DFT results

When one adsorbed Sb atom on an Ti(0001) substrate is calculated with PBEsol (remark: the program warned about an electronic state), the distance to the nearest Ti atom (at its lowest site) is 2.72 Å, the height above the clean surface's outermost atom (at its lowest site) is 1.98 Å and the magnitude of its Hirshfeld spin moment (at its lowest site) is 0.01 μB.